DFT results

1. monoclinic Yb$_{2}$GeS$_{4}$ (P2$_{1}$/m, no. 11): r2SCAN electrons per atom (filled shells, Yb 5d) 1.5, electrons per atom (filled shells, Yb 4f) 13.9, band centre from the valence band top (filled shells, Yb 4f) -0.14 eV, electrons per atom (filled shells, Ge 4s) 1.1, band centre from the valence band top (filled shells, Ge 4s) -11.99 eV, electrons per atom (filled shells, Ge 4p) 2.2
2. monoclinic C$_{7}$H$_{4}$FO$_{5}$PZn$_{2}$ (P2$_{1}$/c, no. 14): r²SCAN+rVV10 electrons per atom (filled shells, Zn 3d) 9.9, band centre from the valence band top (filled shells, Zn 3d) -4.08 eV, electrons per atom (filled shells, H 1s) 0.7, band centre from the valence band top (filled shells, H 1s) -4.92 eV, electrons per atom (filled shells, C 2p) 2.7, band centre from the valence band top (filled shells, C 2p) -4.00 eV
3. tetragonal TlLaO (P4/nmm, no. 129): r2SCAN electrons per atom (filled shells, La 4f) 0.2, band centre from the Fermi level (filled shells, La 4f) -3.74 eV, electrons per atom (filled shells, O 2p) 4.6, band centre from the Fermi level (filled shells, O 2p) -4.74 eV
4. orthorhombic La$_{2}$Ni$_{3}$Ga$_{5}$ (Ibam, no. 72): r2SCAN electrons per atom (filled shells, La 5d) 2.3, band centre from the Fermi level (filled shells, La 5d) -2.53 eV, electrons per atom (filled shells, La 4f) 0.2, band centre from the Fermi level (filled shells, La 4f) -1.62 eV, electrons per atom (filled shells, Ni 3d) 8.8, band centre from the Fermi level (filled shells, Ni 3d) -1.84 eV
5. HfIrPdGa (F-43m): r2SCAN electrons per atom (filled shells, Hf 5d) 2.9, band centre from the Fermi level (filled shells, Hf 5d) -3.60 eV, electrons per atom (filled shells, Ir 5d) 8.0, band centre from the Fermi level (filled shells, Ir 5d) -3.23 eV, electrons per atom (filled shells, Pd 4d) 9.2, band centre from the Fermi level (filled shells, Pd 4d) -4.01 eV
6. Y3Ta2N6 (I4/mmm): r2SCAN electrons per atom (filled shells, Y 4d) 1.4, band centre from the Fermi level (filled shells, Y 4d) -4.54 eV, electrons per atom (filled shells, Ta 5d) 2.8, band centre from the Fermi level (filled shells, Ta 5d) -5.56 eV, electrons per atom (filled shells, N 2p) 4.1, band centre from the Fermi level (filled shells, N 2p) -4.64 eV
7. pyrite-type RhSe$_{2}$ (Pa$\bar{3}$, no. 205): r2SCAN electrons per atom (filled shells, Rh 4d) 8.1, band centre from the Fermi level (filled shells, Rh 4d) -3.33 eV, electrons per atom (filled shells, Se 4p) 4.1, band centre from the Fermi level (filled shells, Se 4p) -4.92 eV
8. monoclinic K$_{3}$TlCl$_{6}$ (P2$_{1}$/c, no. 14): r²SCAN+rVV10 electrons per atom (filled shells, K 3p) 6.0, band centre from the valence band top (filled shells, K 3p) -10.93 eV, electrons per atom (filled shells, Tl 6s) 1.0, band centre from the valence band top (filled shells, Tl 6s) -5.25 eV, electrons per atom (filled shells, Tl 6p) 1.3, electrons per atom (filled shells, Cl 3p) 5.6
9. orthorhombic VMo$_{5}$Rh$_{6}$ (Immm, no. 71): r2SCAN electrons per atom (filled shells, V 3d) 3.8, band centre from the Fermi level (filled shells, V 3d) -1.85 eV, electrons per atom (filled shells, Mo 4d) 5.1, band centre from the Fermi level (filled shells, Mo 4d) -2.79 eV, electrons per atom (filled shells, Rh 4d) 8.2, band centre from the Fermi level (filled shells, Rh 4d) -3.20 eV
10. orthorhombic CaY$_{2}$Te$_{4}$ (Imma, no. 74): r²SCAN+rVV10 electrons per atom (filled shells, Y 4d) 1.8, electrons per atom (filled shells, Te 5s) 1.8, band centre from the valence band top (filled shells, Te 5s) -10.48 eV, electrons per atom (filled shells, Te 5p) 4.8, band centre from the valence band top (filled shells, Te 5p) -2.05 eV
11. tetragonal CaMg$_{4}$Zn$_{2}$ (P4$_{2}$/mnm, no. 136): r2SCAN electrons per atom (filled shells, Zn 3d) 10, band centre from the Fermi level (filled shells, Zn 3d) -7.45 eV
12. orthorhombic Sc$_{5}$NiPd$_{2}$ (Pbam, no. 55): r2SCAN electrons per atom (filled shells, Sc 3d) 1.8, band centre from the Fermi level (filled shells, Sc 3d) -1.79 eV, electrons per atom (filled shells, Ni 3d) 8.9, band centre from the Fermi level (filled shells, Ni 3d) -2.37 eV, electrons per atom (filled shells, Pd 4d) 9.3, band centre from the Fermi level (filled shells, Pd 4d) -3.66 eV
13. trigonal Sr$_{2}$RuZn$_{6}$ (P$\bar{3}$m1, no. 164): r2SCAN electrons per atom (filled shells, Ru 4d) 8.1, band centre from the Fermi level (filled shells, Ru 4d) -1.51 eV, electrons per atom (filled shells, Zn 3d) 10, band centre from the Fermi level (filled shells, Zn 3d) -7.31 eV
14. Sc2ZnGa3 (P3m1): r2SCAN electrons per atom (filled shells, Ga 4p) 2.6, band centre from the Fermi level (filled shells, Ga 4p) -3.43 eV
15. rhombohedral MgFeTi(PO$_{4}$)$_{3}$ (R3c, no. 161): r²SCAN+U electrons per atom (filled shells, Fe 3d) 5.6, band centre from the valence band top (filled shells, Fe 3d) -5.51 eV, electrons per atom (filled shells, Ti 3d) 1.9, band centre from the valence band top (filled shells, Ti 3d) -4.08 eV, electrons per atom (filled shells, P 3p) 1.0, band centre from the valence band top (filled shells, P 3p) -5.28 eV
16. LaCuSb2 (P4/nmm): r²SCAN+rVV10 electrons per atom (filled shells, Sb 5s) 1.6, band centre from the Fermi level (filled shells, Sb 5s) -9.37 eV, electrons per atom (filled shells, Sb 5p) 3.6, band centre from the Fermi level (filled shells, Sb 5p) -2.78 eV